Computed values

Task: estimate the HISS result for ordered Ta0.25Nb0.75S2 (space group Immm) (remark: doubtful: the cell and its end members may not have kept one structure).
Answer: NbS2–TaS2 mixing energy (P42/mnm endmembers as reference) -21.32 meV/atom

Q: What does r²SCAN give for a neutral O interstitial in Mo6MnTe6 (space group C2/m) (26-atom cell, from the pure elements) (remark: not the ground state; doubtful: it includes the strain energy of another functional's geometry)?
A: The defect formation energy is -0.22 eV.

Task: estimate the r²SCAN result for a neutral Ge interstitial in Ag2FeGeSe4 (space group Pmn21) (32-atom cell, from the pure elements) (remark: doubtful: it includes the strain energy of another functional's geometry).
Answer: defect formation energy 1.93 eV

Q: What does LAK give for Hf6GaBi2 (space group P-62m) (remark: doubtful: it includes the strain energy of another functional's geometry)?
A: The E_form is -0.19 eV/atom.

Q: What does PBEsol give for a neutral missing lanthanum atom in La6TaO12 (space group R-3) (38-atom cell)?
A: The density of states within about 0.4 eV of the Fermi energy is 0.951 states/eV per atom.

Task: estimate the HSE06 result for Ta3W5 (space group Im-3m).
Answer: density of states within about 0.4 eV of the Fermi energy 0.520 states/eV per atom, highest Gamma-point phonon wavenumber of the calculated cell 210.7 cm^-1 and alloy formation energy referenced to the Im-3m phases of tungsten and tantalum -94.87 meV/atom

Q: What does PBEsol give for TiPd2In (space group Fm-3m)?
A: The bulk modulus is 163 GPa.

In the lab, bulk In0.5Ga0.5Sb (alloy, F-43m) shows a band gap of 0.34 eV.
Task: estimate the HSEsol result for a (110) slab of ordered In0.5Ga0.5Sb (space group Pmn21) (8.7 Å film).
Answer: theoretical band-gap energy 0.92 eV

Q: What does HSE06 give for neutral germanium on the palladium site (5-fold site) in La2Pd3Ge5 (space group C2/c) (40-atom cell, from the pure elements) (remark: doubtful: it includes the strain energy of another functional's geometry)?
A: The defect formation energy is 2.17 eV.

Task: estimate the LDA result for RbLiGeF6 (space group P312).
Answer: average volume per atom 14.5 Å^3/atom

Q: What does r²SCAN give for the (001) surface of ZrCuGe (space group P4/nmm) (6.7 Å film)?
A: The density of states within about 0.2 eV of the Fermi energy is 0.842 states/eV per atom.

Task: estimate the PBEsol result for a slab cut parallel to the (100) plane of SrAg2GaSi (about 9 Å thick (on the ordered crystal's own axes), with Au for the outermost Ag).
Answer: work function φ 3.60 eV

Q: What does r²SCAN give for phosphorus at the sulfur position (next to 2 Ac, 3 Na and 1 Y) in Na2AcYS4 (space group P2/m) (1 in 16)?
A: The total spin magnetic moment of the cell is 1 μB.

Q: What does r²SCAN give for strontium at the lanthanum position in LaSc5Al4 (space group P4/mmm) (1 in 4)?
A: The density of states within about 0.4 eV of the Fermi energy is 0.639 states/eV per atom.

Q: What does LDA give for a (110) slab of SrNiSi (space group P213) (8.8 Å film)?
A: The density of states within about 0.2 eV of the Fermi energy is 0.475 states/eV per atom.

Q: What does HSE06 give for phosphorus at the sulfur position (site 2 of 2) in Y8C3NS4 (space group R-3m) (1 in 8)?
A: The substitutional energy is 1.61 eV.